formula  symmetry  system  method  remark  result
monoclinic hafnium oxide  P2$_{1}$/c  N$_{\mathrm{O}}$–Ca$_{\mathrm{Hf}}$ complex, charge +1, spin 1, on the O site with 3 Hf at a mean 2.08 Å, about C1 symmetry, nucleus: Ca with 6 O at 2.14 to 2.43 Å and 1 N at 2.37 Å, part of the defect, 2.37 Å from the atom with the most spin  HSE06  -  eQV_zz/h for ⁴³Ca -2.90 MHz; quadrupolar asymmetry parameter η$_{Q}$ 0.29; N↑ − N↓ in the atom's Voronoi cell 0.021 electrons; p-projected spin magnetization within the atom's PAW sphere 0.002 electrons; integrated d spin density inside the atomic PAW sphere 0.012 electrons
2H-aluminum nitride  -  Ca$_{\mathrm{Al}}$–C$_{\mathrm{N}}$ complex, charge +1, spin 1/2, about Cs symmetry, nucleus: Ca with 3 N at 2.17 to 2.23 Å and 1 C at 2.31 Å, part of the defect, 2.23 Å from the atom with the most spin  PBEsol on HSE06 geometries  this charge is never the stable one; the sign means little, as η is near 1  eQV_zz/h for ⁴³Ca 5.36 MHz
alpha-alumina  R-3c  Ca$_{\mathrm{Al}}$ center, charge 0, spin 1/2, about C1 symmetry, nucleus: Ca with 6 O at 2.08 to 2.31 Å, part of the defect, 2.15 Å from the atom with the most spin  PBEsol on HSE06 geometries  -  eQV_zz/h for ⁴³Ca -4.82 MHz; N↑ − N↓ in the atom's Voronoi cell 0.015 electrons
wurtzite GaN  P63mc  Al on Ga's site next to Ca on Ga's site, charge +1, spin 1, about C1 symmetry, nucleus: Ca with 4 N at 2.19 to 2.27 Å, part of the defect, 2.27 Å from the atom with the most spin  r2SCAN on HSE06 geometries  the sign means little, as η is near 1  eQV_zz/h for ⁴³Ca -2.65 MHz